First-principles data

Calculations on Sc3Au2Al2Zn2 (space group Cm) with MACE-MPA-0 (machine-learned potential) yield a Debye characteristic temperature from elastic data of 310.5 K.

With vdW-DF-C09, we obtain for the (001) surface of Sr5Sn2 (space group C2/c) (8.4 Å film) (remark: doubtful: the gap is so narrow that the bands may be crossed or inverted) a calculated lowest direct bandgap of 0.055 eV.

Calculations on the S(P) defect in rock-salt scandium phosphide (space group Fm-3m) (1 in 27) with LDA yield a N(E) within ~0.4 eV of EF of 0.149 states/eV per atom.

With PET-OMAD-S (machine-learned potential), we obtain for the (11-20) facet of Sc2CuGa3 (space group P3m1) (8.4 Å film) an E_surf of 1.49 J/m2.

Calculations on a neutral B vacancy (site 2 of 6) in Na3B20 (space group Cmmm) (46-atom cell, B-rich) with r2SCAN yield a defect formation energy of 3.86 eV.

Calculations on Mg2Mo3O8 (space group P63mc) with optB88-vdW (remark: doubtful: it includes the strain energy of another functional's geometry) yield a formation energy of -2.50 eV/atom.

With HISS, we obtain for a 2D form of Mg2Ga2S2Se3 (space group P-3m1) (1 layer) an ionization potential of 5.66 eV.

With SCAN+rVV10, we obtain for BaLaMg5Si3 (space group Imm2) (remark: doubtful: it includes the strain energy of another functional's geometry) an enthalpy of mixing ΔH_mix from the P4mm end members La2Mg5Si3 and Ba2Mg5Si3 of 20.97 meV atom⁻¹.

Calculations on the (11-20) surface of ZnAl4As4Se (space group R3m) (8.0 Å film) with r2SCAN yield an electron affinity χ of 4.02 eV.

With LDA, we obtain for BaAuGe (space group P-6m2) a N(E) within ~0.2 eV of EF of 0.831 states/eV per atom and a mean Fermi speed of 3.643 10⁵ m/s.

Calculations on In substituting for Si (4-fold site) in Zr2NiSi2 (space group C2/m) (1 in 12) with r2SCAN yield a substitutional energy of 1.89 eV.

With HSE06, we obtain for the (100) facet of ordered CsCl0.75Br0.25 (space group I4/mmm) (7.0 Å film) a mean NN distance of 3.458 angstrom, a slab thickness between the outermost nuclei of 3.740 angstrom and a shortest interatomic distance d_min of 3.418 angstrom.

Calculations on the (10-11) facet of ZrGe2O6 (space group P-31m) (12.4 Å film) with LDA yield an electron affinity χ of 4.23 eV.

With PBEsol, we obtain for Sr8Pd5Au (space group I-4) a N(E) within ~0.4 eV of EF of 0.468 states/eV per atom.

Calculations on K3ScH5F (space group P1) with r2SCAN yield a mean atomic volume of 17.9 Å^3/atom.

With PBEsol, we obtain for the (100) facet of AlBAs2 (space group P-4m2) (16.4 Å film) a workfunction of 4.68 eV.

With HSE06, we obtain for the (100) surface of Cd2SeTe (space group P4/nmm) (4.2 Å film) a calculated lowest direct bandgap of 1.360 eV.

With HISS, we obtain for the (010) facet of La2ZnPtO6 (space group P2_1/c) (11.4 Å film) an electron affinity χ of 4.15 eV.

With PBEsol, we obtain for the V(Pt)^{×} defect in Co2Pt (space group Pnma) (24-atom cell) a N(E) within ~0.4 eV of EF of 1.128 states/eV per atom, a spin polarisation in the vicinity of the Fermi level of -57.92 %, a total spin magnetic moment of the cell of 30.99 μ_B and a largest single-site spin moment (m_max) of 1.853 μ_B.

With PBEsol, we obtain for Y4Ru3In (space group P4/mmm) a N(E) within ~0.4 eV of EF of 0.561 states/eV per atom.

With rVV10, we obtain for a 2D form of plutonium triiodide (PuI3) (space group Cmcm) (2 layers) (remark: doubtful) a N(E) within ~0.2 eV of EF of 1.373 states/eV per atom and a spin polarisation in the vicinity of the Fermi level of 100 %.

With PBEsol, we obtain for a neutral Sb-on-Ni antisite in Ni3AuSb8 (space group R-3) (48-atom cell) a N(E) within ~0.4 eV of EF of 0.410 states/eV per atom.

With r2SCAN, we obtain for the Li(i)^{×} defect in LiYS2 (space group I4_1/amd) (32-atom cell) a largest displacement magnitude among host-lattice atoms of 0.619 angstrom.

Calculations on the (100) facet of Sc2Cu2Sn (space group P4/mbm) (3.5 Å film) with LDA (remark: doubtful: it includes the strain energy of another functional's geometry) yield an E_surf of 1.62 J/m2.